Computed values

non-crystalline InGaZnO4, O atom (bonded to 1 In and 2 Ga; 2.43 Å from the defect) at an O vacancy (charge +2; the missing O was bonded to 3 In and 1 Ga; nearest metals Ga at 2.1 Å, In at 2.3 Å, In at 2.4 Å, In at 2.5 Å and Zn at 3.1 Å) by r²SCAN (remark: not checked against measurements; a learned potential made the glass; includes a lasting rearrangement of the glass; without the cell's charged background, about 0.2 eV higher per unit of positive charge; with the core hole its sign may differ) → initial-state contribution to the O 1s binding energy shift from the average over O atoms in the defect-free film 0.24 eV, initial-state ΔBE(O 1s) vs. the same atom without the defect 0.53 eV